Computed values

Compound & Symmetry & Functional & Remark & Calculated bandgap energy [eV] \\
\hline
Ta2CSe2 & P-3m1 & hybrid DFT (HSE06) & - & 0.00 \\
CdKBr2F & P21/m, No. 11 & hybrid DFT (HSE06) & - & 4.45 \\
C12H12N4O2S & P-1, No. 2 & r2SCAN+rVV10 & - & 2.27 \\
Cs(C2HO4)(C2H2O4)·2H2O & P-1 & hybrid DFT (HSE06) & - & 4.87 \\
Cr4PbSe8 & R-3m, No. 166 & hybrid DFT (HSE06) & - & 0.00 \\
MoTa2B6 & P6/mmm, No. 191 & DFT (r2SCAN) & - & 0.00 \\
Ag2Cs4AsP & Amm2, No. 38 & hybrid DFT (HSE06) & - & 1.60 \\
NaLiScCl5 & C2/c & r2SCAN+rVV10 & - & 4.13 \\
Na3K3N2O8 & Pbcn, No. 60 & hybrid DFT (HSE06) & - & 6.24 \\
C8H9NO9Zn & P-1, No. 2 & hybrid DFT (HSE06) & - & 3.68 \\
Al11FeCa & C2/m, No. 12 & DFT (r2SCAN) & - & 0.00 \\
KSmIn2Br6 & R3 & r2SCAN+rVV10 & 4f levels left out & 3.51 \\
TlKGeS3 & C2/m, No. 12 & hybrid DFT (HSE06) & - & 2.44 \\
Ni2Ag3O4 & P63/mmc, No. 194 & hybrid DFT (HSE06) & - & 0.00 \\
CrMgK2F6 & I4/mmm, No. 139 & r2SCAN+U & - & 2.22 \\
MnAg6Br12 & R-3, No. 148 & hybrid DFT (HSE06) & - & 0.00 \\